First-principles data

formula  system  theory  remark  result
elementary step O2* → 2O* on Ru(10-15) with an O precoverage of 8.9 × 10¹⁴ atoms/cm²  supercell area of 1.35 nm²  rev-vdW-DF2  this method missed its lab check on clean surfaces' barriers; the layer rearranges into a higher form than its reference, and a lower one may exist; the search may have missed a lower arrangement of the layer; any barrier to entering the layer is left out  E_a,app (from the gas-phase reactant) -1.32 eV
gaseous SeF4  name: selenium tetrafluoride  ωB97M-V//ωB97X-D3(BJ)  -  cation relaxation energy (E_relaxed − E_neutral geometry) -0.67 eV; energy change on structural relaxation of the anion after vertical electron attachment -1.75 eV
adsorption system of SiHCl3 on hydroxylated ZrO2(-111) (monoclinic phase), 4.5 bridging OH nm^-2  molecularly adsorbed at 0.75 per nm²  ωB97M-V//r²SCAN+rVV10  not checked against measurements; at best metastable, as a reacted form is lower in r2SCAN+rVV10; a bond of the surface opens  adsorbate binding energy E_b (more negative = stronger binding) -2.28 eV
O/h-BN (one atom on a free-standing monolayer with a single B vacancy)  -  transition-state theory on rev-vdW-DF2 on r²SCAN+rVV10 geometries  not checked against measurements; a lower path may be missing; only between two bound sites, not for getting free; leaving the opening costs more; rough, by a factor of ten or more; no tunnelling  log₁₀(k/s⁻¹) for through-sheet barrier crossing from the landing site at 25 °C 4.2; log₁₀(k/s⁻¹) for through-sheet barrier crossing from the landing site at 400 °C 9.0
O substituting for one Co atom at a depth of 1.9 Å in Co/Si-terminated CoSi2(110)  off-site relaxation of O  rev-vdW-DF2  this method missed its lab check on pure metals; metastable, as the impurity lies over 1 eV lower away from the site  formation energy of substitutional O from gaseous H2O, yielding H2 gas and ferromagnetic bulk Co 1.68 eV; impurity segregation energy, E(this site) − E(same site type 3.8 Å deep) -0.11 eV
Σ43 (761)[-111] symmetric tilt grain boundary in bcc Ta  -  PBEsol + Landauer transport  the same calculation in r2SCAN missed its lab check; may depend on the cell's size  area-normalized resistance 0.469 fΩ m²; mean electron reflection probability 45.2 %; ballistic Landauer conductance per unit area 0.9640 ×10¹⁵ S/m²
amorphous multicomponent oxide with In, Ga and Zn cations in a mole ratio of 5:1:3  O atom (bonded to 2 In and 1 Ga; 2.89 Å from the defect) at an O vacancy holding one H (charge +1; as H on metal; the missing O was bonded to 3 In and 1 Zn; nearest metals In at 2.0 Å, In at 2.2 Å, Zn at 2.2 Å, In at 2.7 Å and In at 3.5 Å)  r2SCAN meta-GGA  such values missed their lab check; a learned potential made the glass  ¹⁷O QCC (C_Q) 5.13 MHz; asymmetry η_Q of the quadrupole coupling tensor 0.32
aqueous cleavage of the Si-O bond of Si(OH)-O at a bridgehead of the cage Si(OSiH2O)3SiH (a cluster model of SiO2) by acid hydrolysis with H3O⁺  3 added explicit waters, c(etchant) = 1 mol/L, along the associative path  r²SCAN-D4/SMD//B3LYP-D4  this method missed its lab check; probably too high, as the hydronium must stay beside the bond  overall free-energy barrier ΔG‡ (25 °C, largest climb from the reactants or any earlier minimum) 88.0 kJ mol⁻¹; log10(k_Eyring/s⁻¹) per bond at 25 °C with 1 mol/L etchant -2.6
monoclinic (P21/c) HfO2 with In on 6.25% of the cation sites and compensating vacancies on 1.56% of the O sites  clamped to the polar phase's (111) plane at -2% biaxial strain, in its own lowest orientation, one quasi-random Hf30In2O63 cell  r²SCAN+rVV10  not checked against measurements; the monoclinic phase is strongly distorted  mean static relative permittivity at constant strain 20.5; static out-of-plane κ at fixed strain, long axis ≈55° and twofold axis ≈55° from the film normal, normal within its acute angle 19.9; mean electronic dielectric constant 4.54; lowest principal clamped static permittivity ε^S 14.7; second-largest principal static permittivity at constant strain 20.0; largest principal low-frequency dielectric constant, clamped (fixed strain) 26.7
amorphous SiO2 film surface with an areal OH density of 4.1/nm²  reaction O-H* + AlMe2(OiPr) → O-AlMe2* + iPrOH (AlMe2(OiPr) = isopropoxodimethylaluminium) at a full inhibitor layer of acetic acid (bound by AcOH + OH* → C2H3O2* + H2O; 3.4 per nm²), surface cell area 1.45 nm²  ωB97M-V//r²SCAN+rVV10  not checked against measurements; one patch of a glass that a learned potential made; the slab has a lower form  E_TS relative to the separated reactants -0.63 eV; reaction barrier from the adsorbed state 0.83 eV; reaction energy to the adsorbed products, relative to the separated reactants -1.30 eV; reaction energy including product desorption, relative to the separated reactants -0.73 eV
amorphous Si3N4 with 4.3 NH2 and 4.3 NH per nm²  reaction N-H* + HfCl4 → N-HfCl3* + HCl at a full inhibitor layer of butanoic acid (bound by nPrCOOH + NH2* → C4H7O2* + NH3; 4.3 per nm²), 1.16 nm² cell  HSE06-D3(BJ)//r²SCAN+rVV10  not checked against measurements; from a constrained structure, not a true saddle; its edge-sharing tetrahedra may be unusually reactive; one patch of a glass that a learned potential made; the slab has a lower form; the true top may be higher  E_TS relative to the separated reactants 0.16 eV; reaction barrier from the adsorbed state 1.49 eV; increase in TS energy caused by the inhibitor, relative to the uninhibited surface, each at its best site 1.66 eV
first transition state in the aqueous cleavage of the Si-Si bond of SiH-Si at a corner of a ten-atom cage cut from silicon and capped with H, as on a (111) face (a cluster model of silicon) by OH⁻  3 further explicit waters, etchant at 1 mol/L, direct path with no adduct; at this point: Si-O forms, Si-Si breaks and H transfer  ωB97M-V/SMD//B3LYP-D4  -  Si–Si(leaving group) Wiberg bond index 0.81; IAO net charge q(Si) of the central atom 0.27 e; leaving Si atom charge (IAO) 0.08 e; WBI(Si–O, forming) 0.22
diamond (carbon)  O interstitial, neutral charge state  HSE06 hybrid DFT  from a small supercell, whose images affect the defect strongly  smallest eigenvalue of the on-site force-constant matrix of O 5.2 eV/Å²; on-site IFC of O (intermediate axis) 32.7 eV/Å²; O self-force constant along the stiffest principal axis 155 eV/Å²
free-standing (100) slab of tetragonal (P42/nmc) HfO2 with 8 cation layers  ε_∥ = -1.5% (biaxial), both faces clean, (hkl) in the 3.6 × 3.6 × 5.2 Å setting  one-shot HSE06 on r²SCAN+rVV10 orbitals and geometries  not checked against measurements; the film left that phase as it relaxed, and what it became depends on the search  slab excess energy over the equally strained bulk, divided by the combined area of both faces 1.176 J/m²; energy with respect to strain-free monoclinic bulk (P21/c) 501.1 meV per cation
rutile tin dioxide  N-on-O substitution, charge 0, spin 1/2, about C2v symmetry, nucleus: Sn with 5 O at 2.03 to 2.07 Å and 1 N at 2.10 Å, 2.1 Å from the atom with the most spin  DD-PBE0 on HSE06 geometries  -  spin-up minus spin-down electron count in the atom's Voronoi cell -0.004 electrons
γ-ZrNiH3  relaxed using the r2SCAN functional, a the shortest axis and b the longest  HSE06 + Boltzmann transport with a constant relaxation time  the same calculation in r2SCAN missed its lab check on Hall coefficients for a constant mean free path; a component's sign depends on the scattering that is assumed  low-field Hall coefficient R_0 for H ∥ a at T = 295 K 0.374 ×10⁻¹⁰ m³/C; initial slope dρ_H/dB of the ordinary Hall resistivity for B ∥ b at 295 K (negative if electron-like) -0.628 ×10⁻¹⁰ m³/C; low-field ordinary R_H (295 K, H ∥ c) 0.319 ×10⁻¹⁰ m³/C; orientationally averaged weak-field ordinary Hall coefficient at 295 K 0.022 ×10⁻¹⁰ m³/C